When an O atom (neighbours Ga at 1.92 Å (which has 6 O), In at 2.10 Å (6 O), In at 2.12 Å (6 O)) in InGaZnO4 in the amorphous state (defect-free quenched configuration #6, spectral broadening 1 eV, measured ZnO peak used as the energy calibration standard) is calculated with LAK with a full core hole on r2SCAN geometries (remark: not checked against measurements; a learned potential made the glass), the X-ray absorption cross-section σ at O K-edge peak 1 of 2 is 0.90 Mb and the O K-edge XAS peak cross-section (peak 2 of 2) is 0.86 Mb.